At the hybrid DFT (HSE06) level, Ir2CoGe4 (110) (C2/m) (t_film = 9.8 Å) shows a N(E) within ~0.2 eV of EF of 0.405 states/eV per atom.
At the SevenNet-l3i5 (machine-learned potential) level, CrBO4 (I-4) shows a volume per atom of 13.2 Å^3/atom.
At the optB88-vdW level, Ta4WRu (P4/mmm) shows a N(E) within ~0.2 eV of EF of 0.502 states/eV per atom.
At the DFT (r2SCAN) level, a neutral lanthanum-on-indium antisite defect in La2Zn2In (P4/mbm) (calculated in a cell of 30 atoms) shows a N(E) within ~0.4 eV of EF of 0.789 states/eV per atom.
According to DFT (r2SCAN), YMoO3 (100) (Pnma) (t_film = 11.8 Å) (remark: not the ground state) has an E_vac − E_CBM of 2.96 eV.
According to DFT (PBEsol), Y3Co2 (P-3m1) has a formation energy of -0.08 eV/atom.
According to hybrid DFT (HSE06), Nb3Ru (Immm) (remark: doubtful: it includes the strain energy of another functional's geometry) has a formation energy of -0.30 eV/atom.
At the DFT (PBEsol) level, VFeSb (P63/mmc) shows a volume per atom of 14.1 Å^3/atom.